Computed values

Compound & Case & Theory & Result \\
\hline
intermediate in the aqueous cleavage of the Ge-Ge bond of GeH-Ge at a corner of a ten-atom cage cut from germanium and capped with H, as on a (111) face (a cluster model of germanium) by OH⁻ & 3 further explicit waters, etchant at 1 mol/L, direct path with no adduct; at this point: with the bond broken and a new group on the center & ωB97M-V/SMD//B3LYP-D4 & intrinsic atomic orbital charge on the central Ge 0.56 e; intrinsic atomic orbital charge on the leaving Ge -0.39 e; Ge-O Wiberg bond order (new bond) 0.72 \\
the third transition state in the aqueous cleavage of the Ge-Si bond of GeH2(OH)-SiH3 (a cluster model of SiGe) by F⁻ with NH4⁺ & 3 further explicit waters, etchant at 1 mol/L, its parts already together, associative path; at this point: H transfer & ωB97M-V/SMD//B3LYP-D4 & intrinsic atomic orbital charge on the central Ge 1.21 e; intrinsic atomic orbital charge on the leaving Si -0.07 e \\